DFT results

| Formula | Space group | Case | Functional | Remark | Result |
|---|---|---|---|---|---|
| Ca3Sn2PbHg3O6Cl6 | Cm | - | GGA-PBEsol | - | mean atomic volume 20 A^3/atom |
| Hf3Ti2N5 | I4/mmm | Pb_Hf defect (site 2 of 2), 1 in every 15 substituted | GGA-PBEsol | - | energy of substitution 8.0 eV |
| Ag4Al5 | I4/mmm | - | GGA-PBEsol | - | K_0 100 GPa |
| Rb2NiAs2 | C2/c | Co_Ni defect, 1 in every 6 substituted | GGA-PBEsol | - | energy of substitution 0.7 eV |
| Sc4Ir2In | C2/m | - | LDA | - | theoretical E_g 0.0 eV |
| FeRuCo8Cu6 | Fmmm | - | SOGGA | doubtful: it includes the strain energy of another functional's geometry | ΔE_f 0.2 eV per atom |
| In3Al2PAs4 | Imm2 | Si substituting for As (site 4 of 4), 1 in 20 | HSE | - | theoretical widest gap in the density of states around E_F 1.196 eV; theoretical occupied-unoccupied gap 0.000 eV |
| Sr3Ag3Zn7Ga | P-1 | middle impurity pair | MACE-MPA-0 (machine-learned potential) | - | pairwise interaction energy ΔE_int (positive = repulsive) 0.017 eV |
| Sc2RuIr | - | (110)-oriented slab, about 9 Å thick, with silver in place of the outermost iridium | BEEF-vdW | - | theoretical E_g 0.0 eV |
| Y2ScAg3S6 | P31m | - | r²SCAN | doubtful | effective mass of electrons 1.12 m_e |
| AgSn2TeSe3 | R-3m | Se_Ag× defect, 28-atom cell, chemical potentials of the pure elements | r2SCAN+SOC | doubtful: it includes the strain energy of another functional's geometry | ΔE_f 0.9 eV |
| Ga2AlIn3N6 | P1 | - | GGA-PBEsol | - | hole effective mass (harmonic mean over directions) 0.239 m_e; median optical transition energy 5.619 eV; formation energy referenced to the Cc phases of GaAl2N3 and GaIn2N3 22.27 meV atom⁻¹ |
| InAl4Sb5 | I-4 | - | PET-OMat-S (machine-learned potential) | - | K_0 46 GPa |
| NiPt3Ag2Cu2Al8 | Fmm2 | - | GGA-PBEsol | - | DOS near E_F (about ±0.4 eV) 0.298 states/eV per atom; formation energy referenced to the Pmm2 phases of Pt2AgCuAl4 and Ni2AgCuAl4 10.10 meV atom⁻¹ |
| BaMgO2(100) surface | P4/nmm | 5.9 Å thick | HISS | doubtful: it includes the strain energy of another functional's geometry | γ_surf 1.1 J/m^2 |
| Ca8Sb5P | I-4 | v_Sb× defect (site 1 of 2), 28-atom cell, chemical potentials of the pure elements | GAM | doubtful: it includes the strain energy of another functional's geometry | ΔE_f 0.7 eV |